First-principles data

Calculations on MoHfN$_{2}$ (P$\bar{6}$m2, no. 187) with PBEsol yield a ρ × λ (directional average) of 31.75 10⁻¹⁶ Ω m², an ab-plane ρ × λ of 23.67 10⁻¹⁶ Ω m², a ρ$_{0}$ × λ (∥ c) of 100.0 10⁻¹⁶ Ω m², a VRH Poisson's ratio of 0.240, a polycrystalline longitudinal elastic wave velocity v$_{l}$ of 6.977 km/s and a polycrystalline shear wave velocity of 4.080 km/s.
With r²SCAN, we obtain for NbHfGe$_{2}$ (P4/mmm, no. 123) a ρ × λ (directional average) of 13.32 10⁻¹⁶ Ω m², an ab-plane ρ × λ of 14.51 10⁻¹⁶ Ω m², a ρ$_{0}$ × λ (∥ c) of 11.45 10⁻¹⁶ Ω m², a VRH Poisson's ratio of 0.303, a polycrystalline longitudinal elastic wave velocity v$_{l}$ of 4.863 km/s and a polycrystalline shear wave velocity of 2.587 km/s.